Calculated properties

Crystal & Space group & Functional & Calculated electronic band gap [eV] \\
\hline
TiZrSc & Cmcm & DFT-r2SCAN & 0.00 \\
Ru5VNb4 & P4/mmm & DFT-r2SCAN & 0.00 \\